Computed values

transition-state theory on HSE06-D3(BJ)//r²SCAN+rVV10 predicts that the reaction O-H* + HfI4 → O-HfI3* + HI on amorphous MoO₃ with 4.1 OH/nm² (model of the native oxide on Mo) (lateral cell area 1.46 nm², under 10 Pa of gas) (remark: r2SCAN+rVV10 missed its lab check on sticking probabilities; includes a rearrangement of the surface; one patch of a glass that a learned potential made) has an activation energy of the reaction from the adsorbed state, from the local Arrhenius slope at 250 °C of 0.38 eV and a log10 of the rate constant from the adsorbed state in s⁻¹ at 250 °C of 9.9.
r²SCAN+SOC + a Boltzmann size-effect model predicts that AuCu3-type YIn₃ (Pm3̄m, cubic) (monocrystalline, zero surface specularity, mean over crystallographic orientations) (remark: not checked against measurements; its bulk resistivity comes from a calculation that missed its lab check) has a resistivity of a 5 nm wide square wire at 295 K of 37.0 micro-ohm cm, a resistivity of a 10 nm wide square wire at 295 K of 25.4 micro-ohm cm, a resistivity of a 20 nm wide square wire at 295 K of 19.6 micro-ohm cm and a resistivity of a 50 nm wide square wire at 295 K of 16.2 micro-ohm cm.
r²SCAN ΔSCF on r²SCAN+rVV10 geometries predicts that a C atom (bonded to O and 2 C, and to Mo of the surface; C-O 1.41 Å, C-C 1.47 to 1.51 Å, C-surface Mo 2.22 Å) of intact adsorbed hexafluoroacetylacetone (enol) on bare (110)-oriented molybdenum surface (coverage 0.89 × 10¹⁴ cm⁻²) (remark: its lab check passed, but had no case like this) has a C 1s BE (vs. EF, one-point calibration to experiment) of 285.44 eV.
rev-vdW-DF2 predicts that the reaction H2O* + Cl* → HCl* + OH* on Ni/Si-terminated NiSi(111) has an O–H distance in the transition state, breaking bond of 1.37 angstrom, a length of the forming H-Cl bond in the transition state of 1.45 angstrom, a ν_imag of the transition state (magnitude, slab frozen) of 148 cm⁻¹, a Bader charge on the adsorbate in the transition state (net) of -0.78 e and an E_ZPE(TS) − E_ZPE(IS) of -0.13 eV.
r²SCAN+rVV10 predicts that a 3-layer stack of BN in Ab Bc Cb stacking (stacking listed bottom to top, anions in uppercase) (remark: not checked against measurements) has a valence-band maximum (VBM) at K vs. vacuum above the slab of -5.973 eV, a contribution of layer 1 from the bottom to the valence band maximum of 100 %, a contribution of layer 2 from the bottom to the valence band maximum of 0.00 %, a contribution of layer 3 from the bottom to the valence band maximum of 0.00 %, a CBM energy at the M point referenced to the top-surface vacuum level of -1.127 eV and a CBM weight on layer 1 from the bottom of 16 %.
RPBE ΔSCF on r²SCAN+rVV10 geometries gives an O atom (in CO; bonded to C; one of 2 alike) of reacted Cr(CO)6 (split into C4CrO4 (on Ir) and 2 × CO (on Ir)) on bare (111)-oriented iridium surface (coverage 0.98 × 10¹⁴ cm⁻²) (remark: its lab check passed, but had no case like this; other products may be lower) an O 1s BE (vs. EF, one-point calibration to experiment) of 532.04 eV.
r²SCAN+rVV10 on rev-vdW-DF2 geometries predicts that an ordered monolayer of the phosphonic acid C12H24F3O3P (R-PO(OH)2 → RPO3H* + H*, R = 12,12,12-trifluorododecyl, H* on a surface anion) on pristine α-Al₂O₃(0001) (packing density 3.83 molecules/nm², 3 per supercell) (remark: not checked against measurements; includes a rearrangement of the surface) has a reaction energy per molecule relative to the uncoated surface and gas-phase molecules (negative = favorable) of -4.63 eV.
transition-state theory on rev-vdW-DF2 on r²SCAN+rVV10 geometries predicts that one HF molecule on free-standing graphene with a six-atom hole (one ring) whose 6 rim atoms each carry one H (remark: not checked against measurements; rough, by a factor of ten or more; no tunnelling) has a base-10 logarithm of the membrane-crossing rate per opening in s⁻¹ from the gas phase at 1 bar and 25 °C of -8.2 and a base-10 logarithm of the membrane-crossing rate per opening in s⁻¹ from the gas phase at 1 bar and 400 °C of -0.6.
r²SCAN + Boltzmann transport gives ScGe (Cmcm) (remark: this method missed its lab check) a ρa(373 K), phonon-limited of 79.8 micro-ohm cm, an electron-phonon resistivity at 373 K along [010] of 42.6 micro-ohm cm, a ρph along the c axis at 373 K of 14.3 micro-ohm cm and a direction-averaged phonon-limited resistivity at 373 K of 28.3 micro-ohm cm.
HSE predicts that a Si_N center in beta-silicon nitride (charge 0, spin 1/2, on the N site with 3 Si at a mean 1.73 Å, about C3h symmetry, nucleus: N with 3 Si at 1.76 Å, 2.83 Å from the atom with the most spin, mean of 2 alike) (remark: this charge is never the stable one) has a PAW-sphere p spin population of the atom of 0.056 electrons.
transition-state theory on HSE06-D3(BJ)//r²SCAN+rVV10 gives the reaction SiH2Cl* → SiHCl* + H* (decomposition of an adsorbed fragment; the group's H moves to a surface Si atom that is three or more bonds from its site, and its Si atom bonds to a surface Si atom that is two bonds from its site) at the two atoms of one dimer (Ge-SiH2Cl and Ge-Cl) on otherwise clean Si(001)-(2×1) surface (2.36 nm² slab cell) (remark: r2SCAN+rVV10 missed its lab check on barriers; a lower path may exist; other bonds change too) a common logarithm of the reaction rate constant over the barrier (s⁻¹) at T = 400 °C of 0.6, a common logarithm of the reaction rate constant over the barrier (s⁻¹) at T = 600 °C of 3.3, a common logarithm of the reaction rate constant over the barrier (s⁻¹) at T = 800 °C of 5.0 and a common logarithm of the reaction rate constant over the barrier (s⁻¹) at T = 1000 °C of 6.1.
optB88-vdW//rev-vdW-DF2 gives the elementary step CH₂CH* + * → C₂H₂* + H* on Co(0001) (remark: not checked against measurements) a ΔE of reaction with adsorbates at infinite separation of -0.68 eV.
r²SCAN on r²SCAN+rVV10 geometries gives an N atom (bonded to 2 C and Ti, and to Si of the surface; one of 2 alike) of intact adsorbed Ti(NMe2)4 on bare Si(100) p(2×2) surface with tilted dimers (coverage 0.85 × 10¹⁴ cm⁻²) (remark: partly dissociated, with a bond stretched by over 18%) a N Bader charge (ground state) of -1.49 e, a Bader atomic charge q(N) in the core-hole final state, hole charge counted of -1.34 e and a ΔN_Bader of the adsorbate (core-hole state minus ground state, overestimates charge transfer) of 0.24.
scalar-relativistic r²SCAN gives a pair of neutral Mn and Fe atoms in vacuum (lowest-energy spin-unrestricted solution found) (remark: spin-contaminated, so the true ground state's may differ) a number of excess majority-spin electrons at a distance of 0.2 Å of 1, a number of excess majority-spin electrons at a distance of 0.25 Å of 1, a number of excess majority-spin electrons at a distance of 1.6 Å of 3 and a number of excess majority-spin electrons at a distance of 1.8 Å of 3.
r²SCAN gives a Nᵢ center in alpha-quartz silica (charge 0, C1 symmetry, local vibrational mode: the only one, mainly a stretch of O-N) (remark: its lab check passed, but had no case like this; may lie within the host's longitudinal optical band) a harmonic vibrational wavenumber of 1280 cm⁻¹, a harmonic LVM frequency (defect nitrogen as ¹⁵N instead of ¹⁴N) of 1257 cm⁻¹ and a harmonic frequency ω with an O atom 1.32 Å away from the defect's N labeled as ¹⁸O instead of ¹⁶O of 1247 cm⁻¹.
HSE06 on r²SCAN geometries gives an In atom (bonded to 5 O; 3.61 Å from the defect) at interstitial H (charge +1; as a hydroxyl; nearest metals Ga at 2.5 Å, Zn at 2.5 Å, Zn at 2.9 Å, In at 3.1 Å and In at 3.4 Å) in underdense amorphous InGaZnO₄ of density 5.24 g/cm³ (remark: such values missed their lab check, which had only other elements; a learned potential made the glass) a ¹¹⁵In C_Q of -232 MHz.